DFT results

FeRuTe4 (P21/c) was studied in DFT (r2SCAN), where its shear modulus G equals 84 GPa and its Young's modulus equals 199 GPa.